Simulation summary

| Formula | Space group | Functional | Volume [Å³ per atom] |
|---|---|---|---|
| MgCdSe2 | I-42d | r2SCAN | 28 |
| WMoS<sub>4</sub> (tungsten molybdenum sulfide) | Cm | HSE06+D3 | 18 |
| Y-Ni-Cu-Zn compound YNiCuZn | R3m | r2SCAN | 17 |
| Ca<sub>2</sub>MgSbBi | Cmc2<sub>1</sub> | PET-OMat-S+D3(BJ) (machine-learned potential) | 29 |
| BeSnSb<sub>2</sub> (beryllium tin antimonide) | I-42d | PBEsol | 28 |
| Sr<sub>3</sub>RhC<sub>3</sub>P<sub>2</sub>N | Pm | PBEsol | 20 |
| CdHgZn<sub>2</sub>S<sub>4</sub> (cadmium mercury zinc sulfide) | I-4 | PET-OMAD-S (machine-learned potential) | 22 |
| LaRhSi<sub>2</sub> (lanthanum rhodium silicide) | P2<sub>1</sub>/m | PET-OMat-S (machine-learned potential) | 19 |
| La3Ni3Ge2 | Cmcm | MACE-MPA-0 (machine-learned potential) | 22 |
| YScInN3 | Pmmn | r2SCAN | 13 |
| Pd3Ag4 | Immm | WC | 16 |
| HZO | P4/nbm | PBEsol | 11 |